Computed values

Compound & Symmetry & Functional & Remark & Result \\
\hline
TiAs (10-12) surface & P6$_3$/mmc & GGA-PBEsol & - & electron work function 3.64 eV \\
Sr$_4$ScHO$_5$ & I-4 & r²SCAN & - & computed smallest direct band-gap energy E$_g$,dir 3.80 eV \\
CoGaNb$_4$Te$_4$ & Ibam & r2SCAN+rVV10 & - & ΔE$_f$ -0.45 eV per atom \\
Fe$_3$GaO$_6$ & Pna2$_1$ & r2SCAN+U & - & ΔE$_f$ -1.81 eV per atom \\
InRhTiO$_5$ & Cc & r²SCAN & - & computed electronic band gap 1.53 eV \\
KGaH$_4$ & Pnma & HSE & - & computed smallest direct band-gap energy E$_g$,dir 6.35 eV \\
Cr$_4$Pd (121) surface & I4/m & r2SCAN+rVV10 & - & surface energy γ 2.27 J m-2 \\
MgCdSi & P6/mmm & r²SCAN & - & average volume per atom 19.2 A^3/atom \\
TiGaSn & P4/mmm & r²SCAN & - & ΔE$_f$ -0.29 eV per atom \\
Cu$_2$TiO$_5$ & P2$_1$/m & r²SCAN & - & maximum local moment m$_{max}$ 0.67 μB; magnetization 0.00 T; magnetic energy difference ΔE = E$_{other}$ − E$_{FM}$ (lowest-energy other order) -23 meV per magnetic atom \\
TeO$_2$ & Pnma & r2SCAN+D4 & - & net magnetization 0.00 μ_B/atom \\
Ba$_4$CeIr$_2$O$_{12}$ & R-3m & r²SCAN & the magnetic order is undecided & maximum local moment m$_{max}$ 1.01 μB; magnetization 0.00 T \\
CuPdTe$_3$ & P-3m1 & r2SCAN+rVV10 & - & density ρ 7.54 g/cc; energy above the convex hull of competing phases 17 meV per atom; cohesive energy 3.44 eV per atom; Fermi-level density of states 0.44 per eV per atom \\
Mg$_2$MnSc$_2$V$_3$O$_2$(PO$_4$)$_4$(OH)F & P1 & r2SCAN+U & - & net magnetization 0.00 μ_B/atom \\
Bi$_2$PdHfSe$_6$ & P2$_1$/c & r2SCAN+rVV10 & - & net magnetization 0.00 μ_B/atom \\
cubic double perovskite Ba$_2$ZnUO$_6$ & - & the RPA on the volume (on r2SCAN's orbitals) & - & V$_0$ (RPA) 14.84 A^3/atom \\